Computed values

La2MgAl3 intermetallic (No. 166) / DFT (r2SCAN) / mean Bader basin volume (La): 25.1 Å³ / mean Bader basin volume (Mg): 7.8 Å³ / mean Bader basin volume (Al): 27.7 Å³
CsI7Br12 (No. 2) / r²SCAN+rVV10 / mean Bader basin volume (Cs): 41.2 Å³ / mean Bader basin volume (I): 39.2 Å³ / mean Bader basin volume (Br): 38.0 Å³
CsTl4Br5 (cesium thallium bromide) (No. 71) / r²SCAN+rVV10 / mean Bader basin volume (Cs): 38.5 Å³ / mean Bader basin volume (Tl): 33.8 Å³ / mean Bader basin volume (Br): 40.9 Å³
C18H13Br2Cl (No. 5) / r²SCAN+rVV10 / mean Bader basin volume (C): 10.5 Å³ / mean Bader basin volume (H): 6.7 Å³ / mean Bader basin volume (Br): 36.8 Å³ / mean Bader basin volume (Cl): 32.0 Å³
Cs3AcSb2O6 (No. 164) / r²SCAN+rVV10 / mean Bader basin volume (Cs): 34.5 Å³ / mean Bader basin volume (Ac): 21.4 Å³ / mean Bader basin volume (Sb): 28.4 Å³ / mean Bader basin volume (O): 16.9 Å³
Cd8Te7Se (F-43m) / r²SCAN+rVV10 / mean Bader basin volume (Cd): 24.3 Å³ / mean Bader basin volume (Te): 44.2 Å³ / mean Bader basin volume (Se): 36.8 Å³
USb2O6 (No. 12) / r²SCAN+rVV10 / mean Bader basin volume (U): 14.6 Å³ / mean Bader basin volume (Sb): 18.3 Å³ / mean Bader basin volume (O): 13.5 Å³
Y4NiSb (yttrium nickel antimonide) (No. 11) / DFT (r2SCAN) / mean Bader basin volume (Y): 21.4 Å³ / mean Bader basin volume (Ni): 32.8 Å³ / mean Bader basin volume (Sb): 43.7 Å³